compound, symmetry, functional, magnetic moment per atom [μB/atom]
Ba1 Na2 O6 Si2, P21, r2SCAN+rVV10, 0.00